First-principles data

Formula & Symmetry & Functional & Result \\
\hline
VNbP & P-62m & r2SCAN & unscreened plasma energy of free electrons 1.94 eV; least unscreened plasma energy over polarisations 1.73 eV; lowest plasmon 21.64 eV; sunlight absorbed by an opaque piece 38 %; daylight through a 10 nm film 13 %; width of hyperbolic range 0.00 eV \\
Ga3RhSr2 & P6_3/mmc & r2SCAN & unscreened plasma energy of free electrons 3.87 eV; least unscreened plasma energy over polarisations 3.09 eV; lowest plasmon 12.58 eV; plasmonic quality −ε1/ε2 at 633 nm 0.05; sunlight absorbed by an opaque piece 44 %; daylight through a 10 nm film 28 % \\
Sc2Pt2In3Ga & Cm & r2SCAN & unscreened plasma energy of free electrons 3.81 eV; least unscreened plasma energy over polarisations 3.15 eV; lowest plasmon 13.04 eV; plasmonic quality −ε1/ε2 at 633 nm 0.02; sunlight absorbed by an opaque piece 44 %; daylight through a 10 nm film 24 % \\
Zr2HfSe4 & C2/m & r2SCAN & unscreened plasma energy of free electrons 2.03 eV; least unscreened plasma energy over polarisations 1.24 eV; lowest plasmon 2.02 eV; width of clear window above plasmon 0.00 eV; sunlight absorbed by an opaque piece 58 %; daylight through a 10 nm film 61 % \\